DFT results

compound  theory  remark  ΔEf (ML 1) per atom vs. unstrained bulk metal, negative for wetting [eV]  layer 2 addition energy per atom, relative to the equilibrium bulk metal [eV]  layer 3 addition energy per atom, relative to the equilibrium bulk metal [eV]  γ(1 ML/substrate) − γ(bare substrate), with μ_metal = E_bulk [J/m^2]  adsorption energy per atom of the first monolayer, free-atom reference (positive = exothermic) [eV]  first-monolayer subsurface energy relative to the surface overlayer, per atom (negative if burial is favoured) [eV]
pseudomorphic Rh overlayer on Pt(111)  PBEsol  the same calculation in r2SCAN+rVV10 missed its lab check on wetting  0.38  -0.06  0.03  0.92  6.29  -0.41